Simulation summary

interstitial O in a stack of amorphous Al2O3 between Ru(0001) electrodes (3.6 Å from the electrode's outer plane at interface 1, in the amorphous Al2O3, 10.5×10¹³ per cm²) was studied in LAK (remark: one site in one model; the defect moves or rebonds away from this site; includes a wider rearrangement of the stack; only one void was searched; not checked against measurements), where its formation energy at the metal gate Fermi level, chemical potential from O2 molecules equals -2.99 eV.

the aqueous cleavage of the Si-O bond of Si(OSiH3)2(OH)-OH (a cluster model of SiO2) by HF (3 further explicit waters, etchant at 1 mol/L, associative path) was studied in PBE0-D3(BJ)/SMD//B3LYP-D4 (remark: this method missed its lab check), where its free energy of the second transition state (3 hydrogen transfers) with respect to the isolated reactants at 25 °C equals 49.6 kJ mol⁻¹ and its relative free energy ΔG of the adduct INT3 at 25 °C with the separated reactants as reference equals 28.1 kJ mol⁻¹.